Computed values

DFT (PBE) predicts that Bi substituting for Se in Mg4SSeTe2 (Pm) (1 in 4) has a substitutional energy of 3.18 eV.
DFT (PBEsol) gives wolframite-type scandium tantalate a calculated minimum direct energy gap of 4.012 eV.
DFT (LDA) gives a neutral Si-on-C antisite (next to 3 Hf and 1 Si) in HfSiC2 (R3m) (28-atom cell, from the pure elements) (remark: doubtful: it includes the strain energy of another functional's geometry) a formation energy E_f of 1.47 eV.
LAK gives the (100) surface plane of Cd2Zn3Se4Te (No. 44) (4.2 Å thick film) a VBM depth below vacuum of 5.81 eV.
hybrid DFT (HSE06) predicts that Bi_Si (site 5 of 5) in GeSi5N8 (No. 6) (substitution level 1/15) has a calculated widest band gap in the vicinity of the Fermi level of 1.871 eV, a calculated electronic gap between occupied and empty levels of 1.250 eV, a total magnetization of the cell of 1 μ_B and a maximum local spin moment of 0.188 μ_B.
DFT (PBE) predicts that the (100) surface plane of TaNbO5 (tantalum niobium oxide) (No. 31) (9.6 Å thick film) has a VBM depth below vacuum of 6.22 eV.
DFT (PBEsol) predicts that Ni_Si (next to 2 Mo, 5 Si and 3 W) in W2MoSi6 (tungsten molybdenum silicide) (No. 12) (substitution level 1/30) has a substitutional energy of 1.56 eV.
r2SCAN+rVV10 predicts that Pb_In (site 1 of 4) in In4P3As (No. 1) (substitution level 1/16) (remark: doubtful: it includes the strain energy of another functional's geometry) has a substitutional energy of 1.57 eV.
DFT (PBEsol) gives InAlGa2As3Sb (No. 8) a maximum zone-centre phonon frequency ω_max of the modelled cell of 343.8 1/cm and a mixing energy relative to InGa3As3Sb and InAl3As3Sb in the Cm structure of -1.819 meV/atom.
DFT (PBEsol) gives N_i^{0} in Li2Sb2Se3S (No. 1) (vs. pure elements, 32 atoms/cell) a formation energy E_f of 1.81 eV.
PW91 predicts that ZrWSi (zirconium tungsten silicide) (No. 46) has a calculated band-gap energy of 0.00 eV.
DFT (r2SCAN) predicts that In_Cd in spinel cadmium chromite (No. 227) (substitution level 1/4) (remark: doubtful: the moment doesn't fit the electron count, so bands are partly filled on this k-mesh) has a total magnetization of the cell of 24.87 μ_B and a maximum local spin moment of 2.985 μ_B.
DFT (PBEsol) gives the (10-10) surface plane of intermetallic AuZn (No. 194) (10.2 Å thick film) a surface formation energy of 0.69 J m⁻².
DFT (PBE) gives the (100) surface of Ga2PSb (Pmn21) (6.2 Å film) a CBM depth below vacuum of 4.54 eV.
DFT (PBEsol) gives the (11-20) surface of CuPt-ordered Ga2AsSb (R3m) (4.2 Å film) a calculated minimum direct energy gap of 1.442 eV. Experimentally, bulk GaAs0.5Sb0.5 (alloy, F-43m) has a band gap of 0.81 eV.
DFT (PBE) gives In_Ta in a sheet of TaS2 (tantalum disulfide) (25% In substitution) a density of states N(E) averaged over approximately E_F ± 0.4 eV of 0.384 states/eV per atom.